DFT results

Task: estimate the r2SCAN+rVV10 result for a surface O atom (bonded to 3 Hf, and to Cl of the adsorbate; 1.1 Å below the adsorbate-free surface's top heavy atom) beside intact adsorbed ClF3 on hydroxylated m-HfO₂(1̄11) with terminal and bridging OH coverages of 2.3 and 2.3 nm⁻² (areal coverage of 0.76 per square nanometer) (remark: partly dissociated, with a bond stretched by over 18%; at best metastable, as a reacted form is lower).
Answer: shortest O–Hf bond 2.24 angstrom, longest O-Hf bond distance 2.37 angstrom and length of the O-Cl bond to the adsorbed species 1.85 angstrom